With HISS, we obtain for interstitial O near the interface of amorphous HfO2 on amorphous In3GaZn2O8 (1.8 Å into the amorphous In3GaZn2O8 from interface 1, bonded to 1 Hf + 1 O at charge +2, bonded to 1 Hf + 2 Zn at charge -2) (remark: one site in one model; the glass itself may hold the carrier; its depth differs with its charge; the same calculation in HSE06 missed its lab check) a (+2/0) charge transition level above the VBM of amorphous In3GaZn2O8 of 0.86 eV.